DFT results

crystal, space group, case, functional, remark, result
CuAu-ordered GaAlAs₂, P4̄m2, "biaxial ε∥ = -2%, (001) plane", PBEsol, without LO-TO splitting, highest optical phonon frequency at Γ 379 cm^-1
CsRbH₂, R3̄m, -, PBE+D3, -, formation energy per atom -0.2 eV per atom